Simulation summary

| Formula | Symmetry | Case | Method | Remark | Result |
|---|---|---|---|---|---|
| ordered HfS1.5Te0.5 | Pm | isolated sheet, 1-layer | r2SCAN+D3(BJ) | - | formation energy -1.57 eV/atom |
| CoFe2Se4 | C2/m | - | DFT-PBEsol | - | magnetic moment 0.36 μB/atom |
| Cd3S2Te | Fdd2 | (010) surface, 19.2 Å slab | DFT-PBEsol | - | ionization potential 5.66 eV |
| AgCu | P4/nmm | (100) surface, 8.5 Å film | r2SCAN+SOC | - | density of states within about 0.2 eV of the Fermi level 0.296 states/eV per atom |
| antiperovskite Co4N | - | Cl_N, sublattice concentration 1/8 | DFT (r2SCAN) | doubtful | net spin moment of the cell 54.84 μB |
| Ta3AlC2 | P63/mmc | Hf substituting for Ta (3-fold site), 4.17% Hf | hybrid DFT (HSE06) | - | density of states within about 0.4 eV of the Fermi level 0.183 states/eV per atom |
| La5Ru3Al2 intermetallic | I213 | Vac_La[0] (16-fold site), periodic cell with 40 atoms | DFT (r2SCAN) | - | largest shift of a host atom 0.193 Å |
| Hf5Se4 (hafnium selenide) | I4/m | I_Se, sublattice concentration 1/12 | DFT (LDA) | doubtful: it includes the strain energy of another functional's geometry | substitution energy 1.26 eV |
| CGeSi2 | Pm | - | DFT (r2SCAN) | - | lattice constant a 5.724 Å; lattice constant b 3.442 Å; lattice constant c 12.24 Å |
| ClHNiO | P63mc | (11-20) surface, 6.6 Å slab | SevenNet-0 (machine-learned potential) | - | surface energy 0.39 J/m2 |
| V2Se | P4/nmm | Te substituting for Se, 1 in 8 | r2SCAN+D3(BJ) | - | substitution energy 1.11 eV |
| AgAl2Te4 (silver aluminum telluride) | P-42m | N_i[0], vs. pure elements, 28 atoms/cell | PET-OMAD-S (machine-learned potential) | - | formation energy 0.73 eV |
| MgHgZn2Se4 (magnesium mercury zinc selenide) | I-42m | - | hybrid DFT (HSE06) | - | volume 25.4 Å³/atom |
| Mg2In4Ga intermetallic | P1 | Zn_In (site 8 of 8), sublattice concentration 1/16 | DFT (LDA) | - | density of states within about 0.4 eV of the Fermi level 0.407 states/eV per atom |
| fergusonite NbO4Y | C2/c | Mn_Nb, sublattice concentration 1/4 | r2SCAN+rVV10 | - | substitution energy 5.30 eV |
| ordered Ta0.375Nb0.625P | P1 | Vac_P[0] (site 5 of 5), vs. pure elements, 32 atoms/cell | DFT-PBEsol | - | formation energy 4.53 eV |
| Ti2Au2C (titanium gold carbide) | R-3m | (10-11) surface, 7.9 Å slab | r2SCAN+SOC | - | work function 3.75 eV |
| LiMnSb | P4/nmm | - | DFT (LDA) | - | largest spin moment on one atom 3.932 μB |
| Li2PtAl | F-43m | (110) surface, 6.4 Å film | HSE12s | - | work function 3.78 eV |
| AlAs2In2Sb | I-4m2 | (100) surface, 10.8 Å slab | r2SCAN+SOC | - | calculated band gap 0.77 eV |
| MgCd2Zn3S6 (magnesium cadmium zinc sulfide) | Cm | Li_Zn (site 1 of 3), sublattice concentration 1/9 | DFT (r2SCAN) | - | lattice constant a 14.62 Å; lattice constant b 3.940 Å; lattice constant c 9.499 Å; mean distance from the doped site to its 4 nearest neighbours 2.437 Å; change in volume per atom 0.173 % |
| CdHg3S2Te2 | R3m | (11-20) surface, 6.6 Å slab | DFT (LDA) | - | electron affinity 4.54 eV |
| Ba2Zn2Al intermetallic | C2/m | - | hybrid DFT (HSE06) | - | calculated band gap 0.00 eV |
| Ir3Rh5 intermetallic | Pmm2 | Vac_Rh[0] (site 2 of 4), 32-atom supercell, Rh-rich conditions | r2SCAN+D3(BJ)+SOC | doubtful: it includes the strain energy of another functional's geometry | formation energy 2.05 eV |